Compound & Case & Functional & Result \\
\hline
sphalerite (zinc sulfide) & (110) facet, 15.1 Å film & DFT-PBEsol & surface energy γ 0.5 J m⁻² \\
MoC (molybdenum monocarbide) & film, in (10-10) orientation,, about 8 Å thick, with P for the outermost C & DFT-PBE & electronic DOS in a window of about ±0.2 eV centered on the Fermi energy 0.662 states/eV per atom \\